Simulation summary

DFT-r2SCAN run on GaAl7N8 in Cm, Bi on Al's site, an ordered alloy, on the 4b site with 4 N neighbours at a mean 1.89 Å finished: closest bismuth–nitrogen distance, charge state -1 = 2.25 Å, Bi dopant offset from the lattice site at q = -1 = 0.29 Å, closest bismuth–nitrogen distance, charge state -2 = 2.28 Å, Bi dopant offset from the lattice site at q = -2 = 0.37 Å
rev-vdW-DF2 run on surface reaction Si2H6_ads → SiH3SiH2_ads + H_ads on Mo(321) with 6.3 × 10¹⁴ cm⁻² of preadsorbed I, 1.11 nm² cell (remark: this method missed its lab check on clean surfaces' barriers; the layer rearranges into a higher form than its reference, and a lower one may exist; an adsorbate has partly split; an adsorbed state may be short-lived; it may split as it lands; the saddle is mainly another motion than the bond's breaking) finished: barrier height from the adsorbed reactant to the transition state = 0.15 eV
r2SCAN-D4//ωB97X-D3(BJ) run on dissociative ionization of gaseous Ru(PF3)5 by electron impact to give Ru(PF3)4 + PF3⁺ + 2 e⁻ (remark: not checked against measurements) finished: reaction threshold energy from thermochemistry at 0 K = 12.93 eV
RPBE//r2SCAN+rVV10 run on H-terminated Si(001)-(2×1) under +3.0% in-plane strain, neutral Te atom on Si's site, 2.51 nm² cell (remark: r2SCAN+rVV10 missed its lab check) finished: E_seg(9→1), top layer, negative = favourable = 0.65 eV, segregation energy to the 2nd atomic layer from the 9th (negative = energetically favored) = -0.46 eV, third-layer segregation energy between the dimer rows, referenced to the ninth layer, negative if favourable = -0.16 eV, segregation energy from the ninth to the third atomic layer (under a dimer row), negative if favourable = 0.03 eV, ΔE_seg (L9 → L4, trough site between dimer rows), <0 favourable = -0.09 eV, E_seg(9→4), site below a dimer row, negative = favourable = 0.16 eV
r2SCAN with half a core hole run on a-GaZnO (Ga:Zn = 1:1), O atom (neighbours Ga at 1.85 Å (which has 4 O), Ga at 1.94 Å (4 O), Ga at 2.00 Å (5 O), Zn at 2.13 Å (4 O); 3.28 Å from the defect) at an O vacancy (charge +2; the missing O was bonded to 2 Ga and 1 Zn; nearest metals Ga at 2.7 Å, Ga at 3.2 Å, Ga at 3.3 Å, Zn at 3.4 Å and Ga at 3.5 Å), 1 eV broadening, energy scale calibrated to ZnO's measured peak (remark: not checked against measurements; a learned potential made the glass; includes a lasting rearrangement of the glass) finished: O K-edge absorption cross section at the 1st of 4 peaks = 1.65 Mb, oxygen K-edge photoabsorption cross section at peak 2 of 4 = 0.93 Mb, peak absorption cross section σ_peak at the oxygen K edge (3rd peak out of 4) = 0.85 Mb, O K-edge XAS peak cross-section (peak 4 of 4) = 0.82 Mb
rev-vdW-DF2 run on α-cristobalite SiO2(101) with a single-silanol density of 4.9 nm⁻², band of the O-H stretch of weakly hydrogen-bonded OH bonded to Si (the lower in wavenumber of 2 such; one mode per cell) at the reacting site before the step Hf-O-H* + TiCl4 → Hf-O-TiCl3* + HCl (earlier: HfCl4 binds at O-H and loses Cl as HCl, then H2O replaces the grafted group's Cl with OH, releasing HCl (three times)), 1.6 nm² cell finished: average interatomic distance in the bonds that stretch = 0.981 Å
r2SCAN+rVV10 run on amorphous SiCN:H with a hydrogen content of 21 at.% (simulation cell Si46N32C26H28), reaction Si-H + HBr → Si-Br + H2 of one molecule with one Si-H bond, at one 1.49 Å bond picked for a low product, with the attacked Si bonded to 1 H, 2 N and 1 C, and the leaving H to 1 Si (remark: not checked against measurements; the glass is a bond-switching model; this glass's gap and easiest reactions may be those of defects) finished: energy of the molecular precursor state relative to the gas-phase molecule plus the empty glass = -0.10 eV
RPBE on r2SCAN geometries run on IrSi in Pnma, No. 62, solute Sn atoms, rich limits set by the pure elements or spontaneous vacancies, ignoring other compounds (remark: not checked against measurements) finished: equilibrium interstitial diffusion activation energy Q in the Ir-rich limit, measured from its lowest-energy site = 4.75 eV, equilibrium interstitial diffusion activation energy Q in the Si-rich limit, measured from its lowest-energy site = 4.06 eV